First-principles data

When a shorted metal-ferroelectric-metal structure of Pca2_1 Hf0.5Zr0.5O2(111) with Ru(0001) as top and bottom electrodes (6 cation planes thick, ordered alloy, hcp Ru strained to fit the film, abrupt single-domain model, polarization counted from cubic fluorite, with 1/2 O removed for each outermost cation at its top interface, polarized away from the top interface) is calculated with r2SCAN+rVV10 (remark: not checked against measurements), the P_⊥ (E = 0, mid-film structure, vs. cubic fluorite) is 36.6 μC cm⁻², the electric flux density D at mid-thickness of the film is 37.8 μC cm⁻², the ε_zz at the film center (relative to bulk at the same in-plane lattice) is -0.1 % and the average out-of-plane polar cation–anion displacement in the bulk is 0.17 Å.